Calculated properties

Q: What does optPBE-vdW give for the (100) surface of HfNb2VC4 in I4/mmm (8.9 Å film) (remark: doubtful: it includes the strain energy of another functional's geometry)?
A: The surface energy is 1.5 J/m2.

Task: estimate the SevenNet-l3i5 (machine-learned potential) result for Ta4Hf3VC6 in P1, No. 1.
Answer: bulk modulus 222 GPa

Q: What does PBEsol give for the (11-20) BaGaGeH surface in P3m1, No. 156 (4.3 Å film)?
A: The electron affinity is 3.1 eV.

Task: estimate the r2SCAN result for F substituting for O (next to 2 Te) in Rb2TeO4 in I4/mmm (1 in 20).
Answer: calculated widest gap near the Fermi level 1.543 eV and calculated gap between filled and empty levels 0.000 eV

Q: What does r2SCAN give for the (110) MgGa2GeO6 surface in C2/c, No. 15 (12.9 Å film)?
A: The electron affinity is 4.8 eV.

Task: estimate the mTASK result for the (010) LaBiO2Se surface in P2_1/m, No. 11 (6.1 Å film).
Answer: electron affinity 1.0 eV

Q: What does HSE06 give for the (110) ScRu2Bi surface in Fm-3m, No. 225 (9.1 Å film)?
A: The calculated band gap is 0.0 eV.

Task: estimate the r²SCAN+SOC result for LaPd2Zn2 in Fmmm, No. 69.
Answer: density of states within about 0.4 eV of the Fermi level 0.468 states/eV per atom

Q: What does PBEsol give for BiSb2As5Te6 in Pm, No. 6?
A: The energy of formation is 0.0 eV/atom.

Q: What does r2SCAN give for a substitutional Ga impurity at the Zn site (4-fold site) in LaZn3N3 in P6_3/mmc, No. 194 (1 in 18) (remark: doubtful)?
A: The net spin moment of the cell is 0.250 μB and the largest spin moment on one atom is 0.034 μB.

Task: estimate the r²SCAN+rVV10 result for B4PN3 in Imm2, No. 44.
Answer: mean electron mass 0.44 m_e

Q: What does MS1 give for a substitutional Au impurity at the Ga site in MAX-phase Ti2GaN (1 in 8)?
A: The density of states within about 0.4 eV of the Fermi level is 0.403 states/eV per atom.

Q: What does r2SCAN give for the (010) TlCdSb surface in Pnma, No. 62 (7.4 Å film)?
A: The electron affinity is 3.9 eV.

Task: estimate the PBEsol result for the (101) L10 NbIr surface (11.4 Å film) (remark: doubtful: the cells may differ in a second way, such as a distortion that only some of them made, so their differences needn't come from the stated change).
Answer: work function 4.4 eV

Task: estimate the HSE06 result for Be substituting for Zn in kesterite Cu2ZnGeS4 in I-4 (1 in 4) (remark: doubtful: it includes the strain energy of another functional's geometry).
Answer: substitution energy -0.3 eV

Task: estimate the OFR2 result for RhNiCu2Al4 in C2.
Answer: density of states within about 0.4 eV of the Fermi level 0.318 states/eV per atom